First-principles data

compound	symmetry	theory	result
ThPd2Al3 intermetallic	P6/mmm, No. 191	DFT-r2SCAN	net magnetic moment 0.00 μB per atom
cesium barium iodide (CsBaI3)	Cmcm, No. 63	r²SCAN+U, at the ground state's structure	estimated depth of Eu²⁺'s 5d level below the conduction band 0.79 eV
Ca3Ni7Be2 intermetallic	R-3m, No. 166	DFT-r2SCAN	net magnetic moment 0.00 μB per atom
lanthanum palladium arsenide (LaPdAs)	P6_3/mmc, No. 194	DFT-r2SCAN	density 7.90 g/cm³; energy above competing phases -51 meV/atom; cohesive energy 5.03 eV/atom; states at Fermi level 0.12 per eV per atom